Calculated properties

## NbRhSb in F-43m
r2SCAN+rVV10 results
computed band gap: 0.00 eV

## orthorhombic DyCl3 (001) deposited on cubic Li2S (111)
r2SCAN+rVV10 results
work of separation: 0.202 J/m²
shortest distance across: 2.54 Å
interface dipole: -0.120 eV

## YCu2Si2 in I4/mmm, (112) face
r²SCAN results
work function: 4.37 eV

## trigonal Zr5Te6 (10-11)/cubic CdS (110) interface
r2SCAN+rVV10 with HSE06 band edges results
remark: this method failed a lab check: a barrier's change between two metals on one substrate
electron barrier: -0.128 eV
hole barrier: 2.24 eV

## B-type scandia in C2/m
r²SCAN results
magnetic moment: 0.00 μB/atom

## cadmium polonide in F-43m
r2SCAN+rVV10 results
bulk modulus: 37 GPa

## cubic Xe (111) on cubic Ge (111), coincidence cell 3
r2SCAN+rVV10 with HSE06 band edges results
valence offset (film less substrate): -3.36 eV
conduction offset (film less substrate): 2.94 eV

## monoclinic YTaO4 (11-1) deposited on monoclinic TaON (111)
r2SCAN+rVV10 results
work of separation: 2.35 J/m²
shortest distance across: 1.99 Å
interface dipole: -0.424 eV